{"formula": "CeMg12", "sg": "I4/mmm", "xc": "r2SCAN", "mean Bader basin volume (Ce) [Å³]": 29.7, "mean Bader basin volume (Mg) [Å³]": 17.0}
{"formula": "Ca2PtZn2", "sg": "C2/m", "xc": "r2SCAN", "field gradient Vzz (Pt) [×10²¹ V/m²]": -12.5, "field gradient's asymmetry (Pt)": 0.29}
{"formula": "RuAl2", "sg": "Fddd", "case": "C on Al's site", "xc": "HSE06", "remark": "further charges may be stable", "transition level above valence band (-1/-2) [eV]": 0.29, "transition level below conduction band (-1/-2) [eV]": 0.30}
{"formula": "BaCu2O2", "sg": "I41/amd", "case": "La on Ba's site, in the growth that favours it most", "xc": "r2SCAN with HSE06 band edges", "remark": "further charges may be stable", "formation energy with Fermi level at valence band top (charge +1) [eV]": 0.04, "formation energy with Fermi level at valence band top (charge 0) [eV]": 2.60, "formation energy with Fermi level at valence band top (charge -1) [eV]": 5.83}
{"formula": "monoclinic K2CeScS4", "sg": "P2/m, no. 10", "xc": "r2SCAN+rVV10 shifted to the HSE06 gap", "refractive index at long wavelengths": 2.07, "electronic permittivity": 4.29, "refractive index at 589 nm": 2.15, "birefringence at long wavelengths": 0.127, "birefringence at 589 nm": 0.161, "onset of direct absorption at 1 per μm [eV]": 2.58}
{"formula": "trigonal Bi4As2S3", "sg": "P-3m1, no. 164", "case": "electron carriers", "xc": "HSE06 + spin-orbit coupling", "Seebeck coefficient at 600 K (doping 1e+19 per cm³) [μV/K]": 0}
{"formula": "amorphous Sr0.9Tb0.1O1.05 on GaN", "xc": "r2SCAN", "remark": "a learned potential made the glass", "insulator density [g/cm³]": 4.718, "insulator's optical permittivity": 3.420}
{"formula": "Mn2Pd5Al", "sg": "Pbam", "xc": "r2SCAN + spin-orbit coupling", "magnetic anisotropy constant [MJ/m³]": 0.20, "magnetic anisotropy energy [meV per magnetic atom]": 0.075, "magnetic anisotropy field [T]": 0.56, "magnetic hardness parameter": 0.55, "bound on the energy product [kJ/m³]": 169}
{"formula": "rhombohedral Nd2(C3H2O6)3·6H2O", "sg": "R32, no. 155", "xc": "r2SCAN+rVV10 and r2SCAN", "electron Frohlich coupling": 23.7}
{"formula": "film of HfSi on InGaAs2(001)", "xc": "r2SCAN with HSE06 band edges", "remark": "this method failed a lab check: a barrier's change between two contacts on one III–V crystal; this method failed a lab check: a barrier's change between two nitrides or other such compounds on Si or Ge", "electron barrier [eV]": -0.06}
{"formula": "monoclinic dialuminum triselenide", "sg": "Cc, no. 9", "case": "substitutional Mn on the Al site (Mn_Al), Wyck. 4a, frac. coords. 0 0.07 0, most defect-favoring growth limit", "xc": "r2SCAN with HSE06 band edges", "formation energy with Fermi level at valence band top (charge +1) [eV]": 0.62, "formation energy with Fermi level at valence band top (charge 0) [eV]": 0.80, "formation energy with Fermi level at valence band top (charge -1) [eV]": 1.43}
{"formula": "HgAl4O7", "sg": "C2/c", "xc": "r2SCAN", "field gradient Vzz (Hg) [×10²¹ V/m²]": -12.0, "field gradient's asymmetry (Hg)": 0.16, "quadrupole coupling size (Hg) [MHz]": 112, "highest NQR line (Hg) [MHz]": 56.2}
{"formula": "monoclinic Ag4P2S7", "sg": "C2/c, no. 15", "case": "electron carriers", "xc": "r2SCAN + spin-orbit coupling", "Seebeck coefficient at 900 K (doping 1e+21 per cm³) [μV/K]": -112}
{"formula": "triclinic CaZrGeO5", "sg": "P-1, no. 2", "case": "substitutional Nb on the Zr site (Nb_Zr), 1a position with (x, y, z) = (0, 0, 0)", "xc": "r2SCAN with HSE06 band edges", "zero phonon line (hole capture at charge 0) [eV]": 4.20, "relaxation energy (hole capture at charge 0) [eV]": 1.07, "mean phonon energy (hole capture at charge 0) [meV]": 79, "lower bound on the Huang Rhys factor (hole capture at charge 0)": 13.5, "classical barrier to nonradiative capture (hole capture at charge 0) [eV]": 2.30, "emission peak if radiative (hole capture at charge 0) [eV]": 3.13}
{"formula": "NaHg2AcF8", "sg": "P2/m", "xc": "r2SCAN", "field gradient Vzz (Hg) [×10²¹ V/m²]": -12.0, "field gradient's asymmetry (Hg)": 0.33}
{"formula": "alpha-divanadium pentoxide", "sg": "Pmmn, no. 59", "case": "substitutional Si on the vanadium site (Si_V), growth conditions giving the lowest defect formation energy", "xc": "r2SCAN+rVV10 with HSE06 band edges", "formation energy with Fermi level at valence band top (charge +2) [eV]": 0.01, "formation energy with Fermi level at valence band top (charge 0) [eV]": 2.85, "formation energy with Fermi level at valence band top (charge -1) [eV]": 4.81}